Computed values

compound	space group	system	method	phonon-limited resistivity at room temperature along the most conductive direction (r2SCAN, with any spin-orbit correction) [μΩ cm]	resistivity along the most resistive direction divided by that along the least resistive (r²SCAN, any spin-orbit correction included)	phonon contribution to the resistivity at 77 K from Ziman's formula with the r2SCAN functional and any spin-orbit coupling (SOC) correction [μΩ cm]	temperature coefficient of the phonon-limited resistivity at room temperature (r2SCAN, with any spin-orbit correction) [% per K]	electron Drude lifetime τ_D at room temperature from r2SCAN, with spin–orbit correction if any [fs]	plasma energy ħω_p calculated with r2SCAN, including any SOC shift [eV]
YZrNi2P2	P-3m1	spin-orbit: if heavy	DFT (r2SCAN)	21.08	2.01	3.17	0.376	12.7	3.89